Computed values

Task: estimate the r2SCAN result for Sr2HfGeO6(100) surface (No. 87).
Answer: surface energy 1.40 J/m²

Q: What does r2SCANh give for Mg6Zn8Ti9O32 (R-3m)?
A: The calculated least direct gap is 4.05 eV, the density is 4.54 g/cm³ and the energy above competing phases is 2 meV/atom.

Q: What does G0W0 with spin-orbit coupling give for tungsten hexaazide (No. 147)?
A: The calculated band gap is 3.48 eV.

Task: estimate the HSE06 result for GeSi7 (No. 186).
Answer: calculated least direct gap 0.78 eV and calculated band gap with spin-orbit coupling 0.75 eV

Task: estimate the r2SCAN result for Sr5Pt2Zn5(10-2) surface (No. 12).
Answer: work function 2.83 eV

Task: estimate the r2SCAN+rVV10 result for MoSi6PSe8S8 (No. 1).
Answer: volume 25.5 Å³ per atom

Q: What does r2SCAN give for a neutral N vacancy in CrHf2N4 (Fd-3m)?
A: The change of the net moment by a vacancy is 0.91 μB.

Task: estimate the r2SCAN result for Ti2AgN (No. 164) (remark: the magnetic order is undecided).
Answer: largest atomic moment 0.18 μB, magnetisation 0.03 T, size of the spin polarisation at Fermi level 7 % and lead of parallel spins over the best other order 0.2 meV per magnetic atom

Q: What does r2SCAN give for BaPd (No. 194)?
A: The density is 5.22 g/cm³, the energy above competing phases is 67 meV/atom, the cohesive energy is 3.59 eV/atom and the states at Fermi level is 0.33 per eV per atom.

Q: What does r2SCAN give for Zr15WO9N16 (No. 146)?
A: The shear modulus is 97 GPa and the Young's modulus is 250 GPa.

Q: What does r2SCAN+rVV10 give for Cs4MgAl6F24 (R-3m)?
A: The shear modulus is 17 GPa and the Young's modulus is 46 GPa.

Q: What does r2SCAN give for Mg5TeSe4 (No. 166)?
A: The formation energy is -1.34 eV per atom.